DFT results

RaMgI4 (I41/a)
functional: HSEsol
magnetization M: 0.00 μ_B/atom

KOsO3 (R-3, #148)
functional: DFT (r2SCAN)
magnetization M: 0.00 μ_B/atom

Cs2MgScCl6 (P-6m2, #187)
functional: r²SCAN+rVV10
magnetization M: 0.00 μ_B/atom

K3LuV2O8 (P-3m1)
functional: r²SCAN+rVV10
magnetization M: 0.00 μ_B/atom

Ba2Cu2S (R-3m, #166)
functional: DFT (r2SCAN)
magnetization M: 0.00 μ_B/atom

C38-type manganese aluminum germanide
functional: DFT-PBEsol
magnetization M: 0.58 μ_B/atom
observed: saturation moment per atom 0.567 μB (Cu2Sb type)

BiPa4Te3 (Im-3m, #229)
functional: DFT-PBEsol
remark: the magnetic order is undecided
magnetization M: 0.25 μ_B/atom

PdF4 (palladium tetrafluoride) (I4_1/a, #88)
functional: DFT (r2SCAN)
magnetization M: 0.00 μ_B/atom

La2TeI2 (R-3m, #166)
functional: r²SCAN+D3
magnetization M: 0.00 μ_B/atom

MnZrF6 (manganese hexafluorozirconate) (Imma, #74)
functional: r²SCAN+U
magnetization M: 0.00 μ_B/atom

Sn5As2Te8 (P-3m1, #164)
functional: r²SCAN+rVV10
magnetization M: 0.00 μ_B/atom

tetragonal copper manganese arsenide (P4/nmm, #129)
functional: DFT-PBE
magnetization M: 0.00 μ_B/atom

BaIr2Si2 (I4/mmm, #139)
functional: DFT (r2SCAN)
magnetization M: 0.00 μ_B/atom

PbHgF6 (R-3, #148)
functional: DFT-PBEsol
magnetization M: 0.00 μ_B/atom

ThP7 (P212121)
functional: DFT (r2SCAN)
magnetization M: 0.00 μ_B/atom

Ba2HgSb2 (Ibam, #72)
functional: DFT-PBE
magnetization M: 0.00 μ_B/atom